Y4SnTe4 (space group C2/m), substitutional cadmium on the yttrium site (Cd(Y)) (next to 1 Sn and 5 Te), 12.5% Cd substitution by DFT-HSE06 => density of states within about 0.4 eV of the Fermi energy 0.161 states/eV per atom
TaNi4Cu (space group F-43m), Al substituting for Ni, 1 in 16 by DFT-HSE06 => density of states within about 0.4 eV of the Fermi energy 0.460 states/eV per atom
Y6As2SbBi3 (space group P-1), neutral Y vacancy (next to 2 As, 3 Bi and 1 Sb), 36-atom cell by DFT-r2SCAN => density of states within about 0.4 eV of the Fermi energy 0.260 states/eV per atom
V5Ni (space group Cmmm) by DFT (LDA) => density of states within about 0.4 eV of the Fermi energy 1.235 states/eV per atom